Simulation summary

Si3Ge (P-4m2) containing 1.5×10²¹ B atoms/cm³ in place of 4.17% of the Si atoms, ordered alloy, periodic array of neutral dopants, site beside 4 Si, at the undoped r2SCAN lattice, site symmetry -42m, no spin-orbit coupling | DFT-r2SCAN (remark: the same calculation in HSE06 missed its lab check; another form is close in energy, and other methods may prefer it) | calculated change in the band gap (undoped host with as many holes in jellium) 0.032 eV | optical effective mass (undoped host with as many holes in jellium) 0.376 m_e | unscreened plasma energy (undoped host with as many holes in jellium) 2.35 eV
InGaZnO4 (space group R3m) doped with 1.4×10²¹ cm⁻³ H on 2.78% of the O sites, crystal with Ga and Zn in separate layers, periodic array of neutral dopants, site beside 1 Ga and 3 Zn, at the undoped r2SCAN lattice, site symmetry m, no spin-orbit coupling | LAK on r²SCAN geometries (remark: the same calculation in HSE06 missed its lab check) | calculated change in the band gap (undoped host with as many electrons in jellium) 0.017 eV | rise of the absorption edge (undoped host with as many electrons in jellium) 1.343 eV | optical effective mass (undoped host with as many electrons in jellium) 0.465 m_e | unscreened plasma energy (undoped host with as many electrons in jellium) 2.01 eV
heavily boron-doped 3C-SiC (F-43m, doping concentration 1.8×10²¹ cm⁻³, 3.7% Si-site substitution), periodic neutral impurities, r2SCAN lattice of the undoped host, spin-orbit coupling neglected | LAK on r²SCAN geometries (remark: the same calculation in HSE06 missed its lab check) | calculated change in the band gap (undoped host with as many holes in jellium) 0.049 eV | optical effective mass (undoped host with as many holes in jellium) 0.718 m_e | unscreened plasma energy (undoped host with as many holes in jellium) 1.85 eV
Ta-substituted 2H-MoTe2 (P63/mmc, 3.12% of Mo replaced, N_Ta = 4.1×10²⁰ cm⁻³), layered bulk, periodic dopants (q = 0), undoped r2SCAN+rVV10 cell, w/o SOC | LAK on r²SCAN+rVV10 geometries (remark: the same calculation in HSE06 missed its lab check) | calculated change in the band gap (undoped host with as many holes in jellium) 0.000 eV
InAs (F-43m) with a substitutional cadmium concentration of 1.1×10²¹ cm⁻³ (6.25% of the indium sublattice), neutral dopant repeated periodically, cell clamped at the dopant-free r2SCAN+rVV10 lattice, SO coupling ignored | HSE06 on r²SCAN geometries (remark: this method missed its lab check) | calculated change in the band gap (undoped host with as many holes in jellium) -0.011 eV | rise of the absorption edge (undoped host with as many holes in jellium) 0.585 eV | optical effective mass (undoped host with as many holes in jellium) 0.478 m_e | unscreened plasma energy (undoped host with as many holes in jellium) 1.79 eV
InGaZnO4 (space group R3m) doped with 3.1×10²¹ cm⁻³ Sn on 25% of the In sites, Ga and Zn on separate crystal planes, periodically arranged neutral dopants, cell fixed to the undoped r2SCAN one, spin-orbit interaction omitted | TASK on r²SCAN geometries (remark: the same calculation in HSE06 missed its lab check) | calculated change in the band gap (undoped host with as many electrons in jellium) -0.074 eV | rise of the absorption edge (undoped host with as many electrons in jellium) 1.866 eV | optical effective mass (undoped host with as many electrons in jellium) 0.649 m_e | unscreened plasma energy (undoped host with as many electrons in jellium) 2.55 eV
Nb-substituted 2H-MoSe2 (P63/mmc, 4.17% of Mo replaced, N_Nb = 6.7×10²⁰ cm⁻³), layered bulk, periodic dopants (q = 0), undoped r2SCAN+rVV10 cell, w/o SOC | HSE06 on r²SCAN+rVV10 geometries (remark: this method missed its lab check) | calculated change in the band gap (undoped host with as many holes in jellium) -0.033 eV
Nb-substituted 2H-WS2 (P63/mmc, 4.17% of W replaced, N_Nb = 7.7×10²⁰ cm⁻³), layered bulk, periodic dopants (q = 0), undoped r2SCAN+rVV10 cell, w/o SOC | r²SCAN on r²SCAN+rVV10 geometries (remark: the same calculation in HSE06 missed its lab check) | calculated change in the band gap (undoped host with as many holes in jellium) 0.009 eV | optical effective mass (undoped host with as many holes in jellium) 0.794 m_e | unscreened plasma energy (undoped host with as many holes in jellium) 1.15 eV
3C-SiC (F-43m) with Ga on 3.7% of the Si sites (1.8×10²¹ cm⁻³), periodic array of neutral dopants, at the undoped r2SCAN lattice, no spin-orbit coupling | HSE06 on r²SCAN geometries (remark: this method missed its lab check) | calculated change in the band gap (undoped host with as many holes in jellium) -0.016 eV | optical effective mass (undoped host with as many holes in jellium) 0.676 m_e | unscreened plasma energy (undoped host with as many holes in jellium) 1.91 eV
heavily bismuth-doped 3C-SiC (F-43m, doping concentration 1.5×10²¹ cm⁻³, 3.12% C-site substitution), periodic neutral impurities, r2SCAN lattice of the undoped host, spin-orbit coupling neglected | DFT-r2SCAN (remark: the same calculation in HSE06 missed its lab check) | calculated change in the band gap (undoped host with as many electrons in jellium) -0.013 eV | optical effective mass (undoped host with as many electrons in jellium) 0.371 m_e | unscreened plasma energy (undoped host with as many electrons in jellium) 2.37 eV
c-Ge (Fd-3m) at a substitutional In doping level of 3.4×10²⁰ cm⁻³ (atomic fraction 0.781%), periodic dopants in charge state q = 0, undoped lattice parameters from r2SCAN, w/o SOC, CB edge taken as E_c(L) | LAK on r²SCAN geometries (remark: the same calculation in HSE06 missed its lab check) | calculated change in the band gap (undoped host with as many holes in jellium) 0.002 eV | rise of the absorption edge (undoped host with as many holes in jellium) 0.408 eV | optical effective mass (undoped host with as many holes in jellium) 0.279 m_e | unscreened plasma energy (undoped host with as many holes in jellium) 1.30 eV
Sn-doped InAs (F-43m, 5.6×10²⁰ cm⁻³, 3.12% of In sites substituted), neutral dopant repeated periodically, cell clamped at the dopant-free r2SCAN+rVV10 lattice, SO coupling ignored | HSE06 on r²SCAN geometries (remark: this method missed its lab check) | calculated change in the band gap (undoped host with as many electrons in jellium) -0.036 eV
GaN (P63mc) with Sn on 6.25% of the Ga sites (2.7×10²¹ cm⁻³), periodic array of neutral dopants, at the undoped r2SCAN lattice, no spin-orbit coupling | HSE06 on r²SCAN geometries (remark: this method missed its lab check) | calculated change in the band gap (undoped host with as many electrons in jellium) -0.260 eV | rise of the absorption edge (undoped host with as many electrons in jellium) 2.071 eV | optical effective mass (undoped host with as many electrons in jellium) 0.590 m_e | unscreened plasma energy (undoped host with as many electrons in jellium) 2.53 eV
SiGe (F-43m) with a substitutional indium concentration of 1.5×10²¹ cm⁻³ (6.25% of the silicon sublattice), atomically ordered alloy, neutral dopants on a regular lattice, r2SCAN cell of the dopant-free crystal, SOC off | DFT-r2SCAN (remark: the same calculation in HSE06 missed its lab check) | calculated change in the band gap (undoped host with as many holes in jellium) 0.032 eV | optical effective mass (undoped host with as many holes in jellium) 0.349 m_e | unscreened plasma energy (undoped host with as many holes in jellium) 2.41 eV
SiGe (F-43m) with In on 6.25% of the Ge sites (1.5×10²¹ cm⁻³), ordered alloy, periodic array of neutral dopants, at the undoped r2SCAN lattice, no spin-orbit coupling | LAK on r²SCAN geometries (remark: the same calculation in HSE06 missed its lab check) | calculated change in the band gap (undoped host with as many holes in jellium) 0.030 eV | optical effective mass (undoped host with as many holes in jellium) 0.365 m_e | unscreened plasma energy (undoped host with as many holes in jellium) 2.35 eV
Ge:P (Fd-3m, 3.12 at.% substitutional, N_P = 1.4×10²¹ cm⁻³), periodic dopants in charge state q = 0, undoped lattice parameters from r2SCAN, w/o SOC, CB edge taken as E_c(L) | TASK on r²SCAN geometries (remark: the same calculation in HSE06 missed its lab check; the band edge that is followed isn't the host's outermost in this method) | calculated change in the band gap (undoped host with as many electrons in jellium) -0.023 eV
P63mc ZnO containing 1.2×10²¹ cm⁻³ of Ga_Zn substitutional defects (2.78% of Zn sites), periodic neutral impurities, r2SCAN lattice of the undoped host, spin-orbit coupling neglected | TASK on r²SCAN geometries (remark: the same calculation in HSE06 missed its lab check) | calculated change in the band gap (undoped host with as many electrons in jellium) -0.068 eV | rise of the absorption edge (undoped host with as many electrons in jellium) 1.225 eV | optical effective mass (undoped host with as many electrons in jellium) 0.458 m_e | unscreened plasma energy (undoped host with as many electrons in jellium) 1.88 eV
In2O3 (Ia-3) with Sn on 3.12% of the In sites (9.5×10²⁰ cm⁻³), periodic array of neutral dopants, site beside 6 O, at the undoped r2SCAN lattice, site symmetry -3, no spin-orbit coupling | HSE06 on r²SCAN geometries (remark: this method missed its lab check; another form is close in energy, and other methods may prefer it) | calculated change in the band gap (undoped host with as many electrons in jellium) -0.108 eV | rise of the absorption edge (undoped host with as many electrons in jellium) 1.134 eV | optical effective mass (undoped host with as many electrons in jellium) 0.368 m_e | unscreened plasma energy (undoped host with as many electrons in jellium) 1.89 eV
P6_3mc ZnO with a substitutional Ti_Zn concentration of 8.8×10²⁰ cm⁻³ (2.08% of Zn sites), periodic neutral impurities, r2SCAN lattice of the undoped host, spin-orbit coupling neglected | TASK on r²SCAN geometries (remark: the same calculation in HSE06 missed its lab check) | calculated change in the band gap (undoped host with as many electrons in jellium) -0.093 eV | rise of the absorption edge (undoped host with as many electrons in jellium) 1.509 eV | optical effective mass (undoped host with as many electrons in jellium) 0.503 m_e | unscreened plasma energy (undoped host with as many electrons in jellium) 2.20 eV
heavily antimony-doped 3C-SiC (F-43m, doping concentration 1.8×10²¹ cm⁻³, 3.7% C-site substitution), periodic neutral impurities, r2SCAN lattice of the undoped host, spin-orbit coupling neglected | LAK on r²SCAN geometries (remark: the same calculation in HSE06 missed its lab check) | calculated change in the band gap (undoped host with as many electrons in jellium) -0.060 eV | optical effective mass (undoped host with as many electrons in jellium) 0.385 m_e | unscreened plasma energy (undoped host with as many electrons in jellium) 2.53 eV
C-doped InP (F-43m, 6.1×10²⁰ cm⁻³, 3.12% of P sites substituted), neutral dopant repeated periodically, cell clamped at the dopant-free r2SCAN+rVV10 lattice, SO coupling ignored | LAK on r²SCAN geometries (remark: the same calculation in HSE06 missed its lab check) | calculated change in the band gap (undoped host with as many holes in jellium) 0.009 eV | rise of the absorption edge (undoped host with as many holes in jellium) 0.324 eV | optical effective mass (undoped host with as many holes in jellium) 0.554 m_e | unscreened plasma energy (undoped host with as many holes in jellium) 1.24 eV
InAs (F-43m) with Be on 6.25% of the In sites (1.1×10²¹ cm⁻³), periodic array of neutral dopants, at the undoped r2SCAN+rVV10 lattice, no spin-orbit coupling | HSE06 on r²SCAN geometries (remark: this method missed its lab check) | calculated change in the band gap (undoped host with as many holes in jellium) -0.011 eV | rise of the absorption edge (undoped host with as many holes in jellium) 0.585 eV | optical effective mass (undoped host with as many holes in jellium) 0.478 m_e | unscreened plasma energy (undoped host with as many holes in jellium) 1.79 eV
β-Ga2O3 (space group C2/m) doped with 6.3×10²⁰ cm⁻³ F substituting for 1.11% of the O, periodic neutral impurity centers of C_s symmetry, first shell of 3 Ga with 1 in tetrahedral coordination, pristine r2SCAN lattice vectors, non-SOC calculation | TASK on r²SCAN geometries (remark: the same calculation in HSE06 missed its lab check; another form is close in energy, and other methods may prefer it) | calculated change in the band gap (undoped host with as many electrons in jellium) -0.024 eV | rise of the absorption edge (undoped host with as many electrons in jellium) 0.761 eV | optical effective mass (undoped host with as many electrons in jellium) 0.405 m_e | unscreened plasma energy (undoped host with as many electrons in jellium) 1.47 eV
B-doped Si3Ge (P-4m2, 6.25% of Ge sites substituted, 7.5×10²⁰ cm⁻³), atomically ordered alloy, neutral dopants on a regular lattice, r2SCAN cell of the dopant-free crystal, SOC off | TASK on r²SCAN geometries (remark: the same calculation in HSE06 missed its lab check) | calculated change in the band gap (undoped host with as many holes in jellium) 0.017 eV | optical effective mass (undoped host with as many holes in jellium) 0.316 m_e | unscreened plasma energy (undoped host with as many holes in jellium) 1.81 eV